First-principles data

With TASK on r2SCAN geometries, we obtain for Mo-doped ZnO (P63mc, 2.08% of Zn sites substituted, 8.8×10²⁰ cm⁻³) (periodic charge-neutral doping, pristine r2SCAN lattice constants, SOC not included) (remark: not checked against measurements) a theoretical mean energy of the majority-spin Mo d level in the gap (above the valence band edge) of 1.17 eV, a theoretical bottom of the majority-spin Mo d level in the gap (above the valence band edge) of 1.17 eV, a theoretical top of the majority-spin Mo d level in the gap (above the valence band edge) of 1.17 eV, a filling of the majority-spin Mo d level in the gap of 100 % and a share on Mo of the majority-spin Mo d level in the gap of 70 %.